First-principles data

r2SCAN+rVV10 run on methylated amorphous SiO2 (a model of SiOCH), with 2.8 Si-CH3 and 1.4 OH per nm², reaction O-H* + MoCp2H2 → O-MoH2(C5H5)* + CpH (MoCp2H2 = bis(cyclopentadienyl)dihydridomolybdenum), 1.45 nm² cell (remark: one patch of a glass that a learned potential made; the slab may have a lower form) finished: d_TS(H–C) of the bond formed in the reaction = 1.16 angstrom, d_TS(Mo–O) of the bond formed in the reaction = 2.88 angstrom, d_TS(O–H) of the bond cleaved in the reaction = 1.76 angstrom, Mo-C interatomic distance at the TS geometry (min. of 5 bonds broken in the reaction) = 2.21 angstrom, longest molybdenum–carbon distance in the transition state among the 5 such bonds broken in the reaction = 2.38 angstrom, lower bound on the magnitude of the imaginary vibrational frequency at the transition state = 230 cm⁻¹
r2SCAN+rVV10 run on pristine Ru(0001), reaction C5H7O2* + NH3 → Hacac + NH2* at a full inhibitor layer of acetylacetone (enol) (bound by Hacac → C5H7O2* + ½ H2; 2.5 per nm²), supercell area of 1.57 nm² finished: d_TS(H–C) of the bond formed in the reaction = 1.27 angstrom, d_TS(N–H) of the bond cleaved in the reaction = 1.46 angstrom, C-Ru interatomic distance at the TS geometry (min. of 4 bonds broken in the reaction) = 2.10 angstrom, longest carbon–ruthenium distance in the transition state among the 4 such bonds broken in the reaction = 3.67 angstrom, O-Ru interatomic distance at the TS geometry (shorter of two bonds broken in the reaction) = 2.19 angstrom, longer of the two scissile O–Ru bond lengths in the TS geometry = 2.24 angstrom
r2SCAN+rVV10 run on hydroxylated monoclinic HfO2(001), with 7.6 bridging OH per nm², reaction O-H* + GaMe3 → O-GaMe2* + CH4 (first ligand exchange), 1.06 nm² cell finished: TS bond length of the new H-C bond = 1.34 angstrom, TS bond length of the new Ga-O bond = 1.95 angstrom, TS bond length of the scissile O-H bond = 1.30 angstrom, TS bond length of the scissile Ga-C bond = 2.23 angstrom, transition-state ν_imag (lower bound) = 1044 cm⁻¹
r2SCAN+rVV10 run on hydroxylated α-Al₂O₃(0001) with 15.3 bridging OH/nm², reaction O-H* + O-AlMeCl* → (O)2AlCl* + CH4 (later ligand exchange; following O-H* + AlMe2Cl → O-AlMeCl* + CH4; the grafted Al is bonded to one O and two OH of the surface), surface supercell of 1.37 nm² finished: d(H–C) at the TS (bond formed) = 1.43 angstrom, TS bond length of the O–H bond that is cleaved = 1.19 angstrom, TS bond length of the Al–C bond that is cleaved = 2.23 angstrom, lower bound on the magnitude of the imaginary frequency at the transition state = 1086 cm⁻¹